Zr3NiSi3 (C2/m), (113) surface, nonmagnetic calculation
functional: DFT-r2SCAN
work function Φ: 4.21 eV

Hf7Mo9Si8 (Pm), (10-1) surface
functional: DFT-r2SCAN
surface energy σ: 2.46 J/m²